First-principles data

1. Y,V-codoped polar orthorhombic ZrO$_{2}$ (Pca2₁) with 9.38% Y and 9.38% V on the cation sites, no applied stress, one quasirandom Zr$_{26}$Y$_{3}$V$_{3}$O$_{64}$ supercell, single-domain homogeneous reversal by way of the T phase (P4_2/nmc): r2SCAN+rVV10 (remark: the polar phase is strongly distorted) volume per cation site (at the transition state) 34.25 Å³, calculated band gap (at the transition state) 2.53 eV
2. hydroxylated (-111) surface of monoclinic HfO$_{2}$ with 2.3 terminal OH/nm² and 2.3 bridging OH/nm², band of the Hf-O stretch of O bonded to three Hf and Si (one mode per cell) at the reacting site after the step O-H* + Si(nPr)Cl3 → O-Si(nPr)Cl2* + HCl, lateral cell size 1.3 nm²: r2SCAN+rVV10 (remark: the product may have lower forms) mean length of the stretching bonds 2.334 Å, Cartesian force constant between the bond's two atoms (along the bond) 0.0 eV/Å²
3. RhCl(CO)$_{2}$* → RhCl(CO)* + CO* on Rh(211) precovered with 5.6 Al atoms/nm², simulation cell of 1.07 nm² in the surface plane: r2SCAN+rVV10//rev-vdW-DF2 (remark: the same calculation in rev-vdW-DF2 missed its lab check on clean surfaces' barriers; the slab's lower magnetic state isn't used) energy of the transition state relative to the gas-phase reactant -4.78 eV, energy of the transition state less that on the clean surface, both relative to the gas 0.10 eV
4. homogeneous gas-phase protolytic reaction between AlF$_{3}$ and CH$_{3}$SH producing Al(CH$_{3}$S)F$_{2}$ and HF: r2SCAN-D4//ωB97X-D3(BJ) reaction enthalpy at 298 K 72.6 kJ/mol
5. a-Ga-Zn-O (cation ratio Ga:Zn = 5:1), Ga atom (bonded to 5 O at 1.92 to 1.97 Å), non-defective cell, melt-quench realization 3: LAK on r2SCAN geometries (remark: such values missed their lab check; a learned potential made the glass) quadrupole coupling C_Q of ⁷¹Ga 13.9 MHz
6. amorphous phase of In-Ga-Zn-O with 2:3:1 cation stoichiometry, O atom (neighbours Ga at 1.81 Å (which has 4 O), Ga at 1.87 Å (4 O), Zn at 1.92 Å (4 O); 2.65 Å from the defect) at an O vacancy (charge 0; the missing O was bonded to 1 In, 2 Ga and 1 Zn; nearest metals In at 1.6 Å, Ga at 1.7 Å, Ga at 2.3 Å, Zn at 2.8 Å and Ga at 3.4 Å), 1 eV smearing, energy calibration from the experimental ZnO peak position: r2SCAN with a full core hole (remark: not checked against measurements; a learned potential made the glass) peak cross-section of the O K-edge absorption (1st of 3 peaks) 1.00 Mb, peak cross-section of the O K-edge absorption (2nd of 3 peaks) 1.02 Mb, peak cross-section of the O K-edge absorption (3rd of 3 peaks) 0.43 Mb
7. alpha-Al$_{2}$O$_{3}$ [R-3c], complex formed by zirconium incorporated on the aluminum sublattice and hydrogen at an interstitial site (Zr$_{Al}$–H$_{i}$), charge +1, spin 1/2, about C1 symmetry, nucleus: O with 1 H at 1.59 Å and 4 Al at 1.90 to 2.04 Å, 1.59 Å from the atom with the most spin: HSE06 (remark: this charge is never the stable one) principal ¹⁷O hyperfine value (smallest in size) -64.1 MHz, principal ¹⁷O hyperfine value (middle in size) -64.3 MHz, principal ¹⁷O hyperfine value (largest in size) -145 MHz, core-polarization part of the isotropic ¹⁷O hyperfine coupling 21.5 MHz
8. tetragonal SrTiO$_{3}$, rhodium incorporated on the titanium sublattice (RhTi), total magnetic moment 2 μB for q = +1 and 1 μB for q = 0: r²SCAN (remark: depends on the cell's size; may include a distortion of the host itself; such values missed their lab check) relaxation energy (charge +1, from the geometry of charge 0) 0.68 eV, Huang Rhys factor (charge +1, from the geometry of charge 0) 13, effective phonon energy (charge +1, along the +1/0 configuration coordinate) 37 meV, relaxation energy (charge 0, from the geometry of charge +1) 0.74 eV, Huang Rhys factor (charge 0, from the geometry of charge +1) 14, effective phonon energy (charge 0, along the +1/0 configuration coordinate) 39 meV
9. BN [F-43m], antisite boron on the nitrogen sublattice (BN), charge +3, spin 1/2, about C1 symmetry, nucleus: B with 3 N at 1.52 to 1.57 Å and 1 B at 1.74 Å, 1.74 Å from the atom with the most spin: HSE06 (remark: this charge is never the stable one) quadrupole coupling eQVzz/h of ¹¹B 0.94 MHz, field-gradient asymmetry η 0.34, net spin on the atom (in its Voronoi cell) 0.184 electrons, net s spin on the atom (in its PAW sphere) 0.014 electrons, net p spin on the atom (in its PAW sphere) 0.127 electrons
10. aqueous-phase ligand exchange [Au(C$_{3}$H$_{3}$O$_{4}$)(OH)(H$_{2}$O)$_{2}$]⁺ + C$_{3}$H$_{2}$O$_{4}$²⁻ → [Au(C$_{3}$H$_{2}$O$_{4}$)$_{2}$]⁻ + 3 H$_{2}$O, ligand, in any protonation state: malonate: ωB97M-V/C-PCM//B3LYP-D4 with no outer waters (remark: the same calculation in ωB97M-V/SMD missed its lab check) log10 of the binding constant at 25 °C 38.9
11. missing nitrogen atom near the interface of Al$_{0.25}$Ga$_{0.75}$N coherently grown on GaN(0001), 4.2 Å into the GaN from interface 1, the Ga face, (0001), of GaN against Al0.25Ga0.75N, total charge +2, reaction: H in the N vacancy → the vacancy + H on a nearby anion: r2SCAN + transition-state theory with a kT/h prefactor (remark: one path at one site in one model; the products have a lower arrangement; not checked against measurements) log10 of the zero-point-corrected reverse rate per second (at 125 °C) 5.2, log10 of the zero-point-corrected reverse rate per second (at 400 °C) 8.6
12. bare CaO(100), reaction CaCl2(NH3)* + 2 H* (on O) → Ca vacancy holding 2 H + CaCl2(NH3)(g) at a top Ca atom (originally bonded to 5 O), 1.37 nm² cell: HSE06-D3(BJ)//r2SCAN+rVV10 (remark: not checked against measurements; a state may be metastable) desorption energy of the etch product 4.05 eV
13. SiMe3(NMe2) adsorbed on bare Si(111), with adatoms and rest atoms (2×2), associative (non-dissociative) adsorption at 0.65 nm⁻²: r2SCAN+rVV10 deformation energy of the surface 0.12 eV, deformation energy of the adsorbate 0.31 eV, interaction energy of the deformed adsorbate and surface -1.98 eV, nonlocal dispersion term of the adsorption energy -0.42 eV
14. w-AlN, complex formed by hafnium incorporated on the aluminum sublattice and the nitrogen self-interstitial (Hf$_{Al}$–N$_{i}$), charge +1, spin 1/2, about C1 symmetry, nucleus: Hf with 6 N at 2.02 to 2.68 Å, part of the defect, 2.05 Å from the atom with the most spin: PBEsol on HSE06 geometries (remark: the isotropic part lacks core polarization) isotropic ¹⁷⁷Hf hyperfine coupling a -13.4 MHz, axial ¹⁷⁷Hf hyperfine coupling b (A∥ = a + 2b) 2.14 MHz
15. zinc blende GaP, arsenic at an interstitial site (As$_{i}$), -1 charge state, excluding phonon scattering by free carriers: HSE06 (partly with r2SCAN force constants) + T-matrix and Boltzmann transport (remark: the same calculation in r2SCAN missed its lab check on dopants that give free carriers; the defect's scattering is probably a little low; from a small supercell, whose images affect the defect strongly) lattice thermal conductivity at 300 K (1e17 defects/cm³) 111 W/(m K), lattice thermal conductivity at 300 K (1e18 defects/cm³) 93.7 W/(m K), lattice thermal conductivity at 300 K (1e19 defects/cm³) 56.2 W/(m K), lattice thermal conductivity at 300 K (1e20 defects/cm³) 25.1 W/(m K)
16. a-In-Zn-O (cation ratio In:Zn = 2:1), Zn atom (bonded to 5 O at 1.97 to 2.46 Å), non-defective cell, melt-quench realization 8: LAK on r2SCAN geometries (remark: such values missed their lab check; a learned potential made the glass) quadrupole coupling C_Q of ⁶⁷Zn -11.1 MHz